{"compound": "K₂LaClF₄", "space_group": "P4/mmm", "method": "r2SCAN", "ΔHf [eV atom⁻¹]": -3.5}
{"compound": "BaSn₂P₂", "space_group": "R3̄m", "method": "r2SCAN", "ΔHf [eV atom⁻¹]": -0.6}
{"compound": "Ba₂RhCuGe₂", "space_group": "P2₁", "method": "PBE", "ΔHf [eV atom⁻¹]": -0.5}
{"compound": "BeO", "space_group": "Pm3̄n", "measured": "BeO (α, P63mc): formation enthalpy -145.4 kcal/mol (298 K)", "method": "r2SCAN", "ΔHf [eV atom⁻¹]": -2.9}